CdRbGeP2 (space group #2) by r²SCAN+rVV10 → electrons per atom (filled shells, Rb 4p) 6.0, band centre from the valence band top (filled shells, Rb 4p) -11.46 eV, electrons per atom (filled shells, Cd 4d) 10, band centre from the valence band top (filled shells, Cd 4d) -8.54 eV, electrons per atom (filled shells, Ge 4s) 1.3, band centre from the valence band top (filled shells, Ge 4s) -9.14 eV
C20H32Ag2N6O6P2 (space group #2) by r²SCAN+rVV10 → electrons per atom (filled shells, O 2p) 4.9, band centre from the valence band top (filled shells, O 2p) -3.85 eV, electrons per atom (filled shells, N 2p) 3.4, band centre from the valence band top (filled shells, N 2p) -4.57 eV, electrons per atom (filled shells, H 1s) 0.6, band centre from the valence band top (filled shells, H 1s) -6.19 eV
PuCdCl6 (space group #12) by r²SCAN+rVV10 → electrons per atom (filled shells, Cd 4d) 10, band centre from the valence band top (filled shells, Cd 4d) -6.99 eV, electrons per atom (filled shells, Pu 6d) 2.2, electrons per atom (filled shells, Pu 5f) 4.9, band centre from the valence band top (filled shells, Pu 5f) -1.12 eV, electrons per atom (filled shells, Cl 3p) 5.4
Sn3Ga2Br8 (space group #12) by r²SCAN+rVV10 → electrons per atom (filled shells, Ga 4s) 1.9, band centre from the valence band top (filled shells, Ga 4s) -3.49 eV, electrons per atom (filled shells, Ga 4p) 1.0, electrons per atom (filled shells, Sn 5s) 1.9, band centre from the valence band top (filled shells, Sn 5s) -5.56 eV, electrons per atom (filled shells, Sn 5p) 1.5
Hf2ZrPt9 (space group P4/mmm) by r²SCAN → electrons per atom (filled shells, Hf 5d) 2.9, band centre from the Fermi level (filled shells, Hf 5d) -4.78 eV, electrons per atom (filled shells, Zr 4d) 2.9, band centre from the Fermi level (filled shells, Zr 4d) -4.65 eV, electrons per atom (filled shells, Pt 5d) 8.9, band centre from the Fermi level (filled shells, Pt 5d) -4.48 eV
HfAg3Br2F6 (space group #12) by r²SCAN → electrons per atom (filled shells, F 2p) 5.6, band centre from the Fermi level (filled shells, F 2p) -3.87 eV
K2CaNpSe4 (space group P2/m) by r²SCAN+rVV10 → electrons per atom (filled shells, K 3p) 6.0, band centre from the valence band top (filled shells, K 3p) -13.23 eV, electrons per atom (filled shells, Np 6d) 2.3, electrons per atom (filled shells, Np 5f) 3.9, band centre from the valence band top (filled shells, Np 5f) -0.78 eV, electrons per atom (filled shells, Se 4p) 4.9
Fe2Cu2La2Ba2O11 (space group #99) by r²SCAN+U → electrons per atom (filled shells, Ba 5p) 5.9, band centre from the Fermi level (filled shells, Ba 5p) -11.18 eV, electrons per atom (filled shells, La 5d) 1.1, band centre from the Fermi level (filled shells, La 5d) -3.04 eV, electrons per atom (filled shells, La 4f) 0.2, band centre from the Fermi level (filled shells, La 4f) -2.12 eV
BiPtLa3 (space group #62) by r²SCAN+rVV10 → electrons per atom (filled shells, Bi 6s) 1.6, band centre from the Fermi level (filled shells, Bi 6s) -10.85 eV, electrons per atom (filled shells, Bi 6p) 3.6, band centre from the Fermi level (filled shells, Bi 6p) -2.38 eV
NbV5Sb2 (space group P-4m2) by r²SCAN → electrons per atom (filled shells, Sb 5p) 3.6, band centre from the Fermi level (filled shells, Sb 5p) -4.42 eV
RbNaTl2Cl4 (space group P2/m) by r²SCAN+rVV10 → electrons per atom (filled shells, Rb 4p) 6.0, band centre from the valence band top (filled shells, Rb 4p) -9.15 eV, electrons per atom (filled shells, Tl 6s) 1.9, band centre from the valence band top (filled shells, Tl 6s) -3.33 eV, electrons per atom (filled shells, Tl 6p) 0.8, electrons per atom (filled shells, Cl 3p) 5.6
AlGaMg (space group #216) by r²SCAN → electrons per atom (filled shells, Ga 4s) 1.2, band centre from the Fermi level (filled shells, Ga 4s) -7.38 eV, electrons per atom (filled shells, Ga 4p) 3.1, band centre from the Fermi level (filled shells, Ga 4p) -3.16 eV, electrons per atom (filled shells, Al 3p) 2.2, band centre from the Fermi level (filled shells, Al 3p) -3.69 eV
BaBPO5 (space group #154) by r²SCAN → electrons per atom (filled shells, Ba 5p) 5.9, band centre from the valence band top (filled shells, Ba 5p) -10.22 eV, electrons per atom (filled shells, B 2p) 1.1, band centre from the valence band top (filled shells, B 2p) -6.36 eV, electrons per atom (filled shells, P 3p) 1.1, band centre from the valence band top (filled shells, P 3p) -5.28 eV
Y5Sb4Se (space group #139) by r²SCAN+rVV10 → electrons per atom (filled shells, Y 4d) 2.0, band centre from the Fermi level (filled shells, Y 4d) -3.13 eV, electrons per atom (filled shells, Sb 5s) 1.5, band centre from the Fermi level (filled shells, Sb 5s) -9.60 eV, electrons per atom (filled shells, Sb 5p) 3.9, band centre from the Fermi level (filled shells, Sb 5p) -2.72 eV
Sn2CuHf (space group #129) by r²SCAN → electrons per atom (filled shells, Hf 5d) 3.3, band centre from the Fermi level (filled shells, Hf 5d) -2.33 eV, electrons per atom (filled shells, Cu 3d) 9.7, band centre from the Fermi level (filled shells, Cu 3d) -3.42 eV, electrons per atom (filled shells, Sn 5s) 1.4, band centre from the Fermi level (filled shells, Sn 5s) -7.82 eV
BiAu3Mg4 (space group #166) by r²SCAN → electrons per atom (filled shells, Au 5d) 9.8, band centre from the Fermi level (filled shells, Au 5d) -5.01 eV, electrons per atom (filled shells, Bi 6s) 1.9, band centre from the Fermi level (filled shells, Bi 6s) -11.19 eV, electrons per atom (filled shells, Bi 6p) 4.6, band centre from the Fermi level (filled shells, Bi 6p) -2.66 eV
Al3GaIrCa (space group #51) by r²SCAN → electrons per atom (filled shells, Al 3p) 2.2, band centre from the Fermi level (filled shells, Al 3p) -3.30 eV
Zr4CuGe (space group P4/mcc) by r²SCAN → electrons per atom (filled shells, Zr 4d) 3.1, band centre from the Fermi level (filled shells, Zr 4d) -1.37 eV, electrons per atom (filled shells, Cu 3d) 9.6, band centre from the Fermi level (filled shells, Cu 3d) -3.48 eV, electrons per atom (filled shells, Ge 4s) 1.3, band centre from the Fermi level (filled shells, Ge 4s) -8.84 eV
Hf2Te (space group #12) by r²SCAN → electrons per atom (filled shells, Hf 5d) 3.1, band centre from the Fermi level (filled shells, Hf 5d) -1.90 eV, electrons per atom (filled shells, Te 5s) 1.7, band centre from the Fermi level (filled shells, Te 5s) -12.52 eV, electrons per atom (filled shells, Te 5p) 4.3, band centre from the Fermi level (filled shells, Te 5p) -4.21 eV
GaZn2Ir2NiZr3 (space group #38) by r²SCAN → electrons per atom (filled shells, Zn 3d) 9.9, band centre from the Fermi level (filled shells, Zn 3d) -7.15 eV, electrons per atom (filled shells, Ga 4s) 1.2, band centre from the Fermi level (filled shells, Ga 4s) -6.92 eV, electrons per atom (filled shells, Ga 4p) 2.5, band centre from the Fermi level (filled shells, Ga 4p) -3.17 eV
ZnIrNiSr (space group #160) by r²SCAN → electrons per atom (filled shells, Ni 3d) 8.9, band centre from the Fermi level (filled shells, Ni 3d) -1.92 eV, electrons per atom (filled shells, Ir 5d) 8.5, band centre from the Fermi level (filled shells, Ir 5d) -2.54 eV, electrons per atom (filled shells, Zn 3d) 10, band centre from the Fermi level (filled shells, Zn 3d) -7.50 eV
AlCu3Ca4 (space group #25) by r²SCAN → electrons per atom (filled shells, Cu 3d) 9.8, band centre from the Fermi level (filled shells, Cu 3d) -3.05 eV, electrons per atom (filled shells, Al 3p) 3.1, band centre from the Fermi level (filled shells, Al 3p) -1.75 eV
GaIn3Ba (space group #63) by r²SCAN → electrons per atom (filled shells, Ga 4s) 1.1, band centre from the Fermi level (filled shells, Ga 4s) -6.60 eV, electrons per atom (filled shells, Ga 4p) 2.4, band centre from the Fermi level (filled shells, Ga 4p) -2.92 eV
LaNiPdGe2 (space group I-4m2) by r²SCAN → electrons per atom (filled shells, Pd 4d) 9.2, band centre from the Fermi level (filled shells, Pd 4d) -3.65 eV, electrons per atom (filled shells, Ge 4s) 1.4, band centre from the Fermi level (filled shells, Ge 4s) -8.96 eV, electrons per atom (filled shells, Ge 4p) 2.9, band centre from the Fermi level (filled shells, Ge 4p) -3.13 eV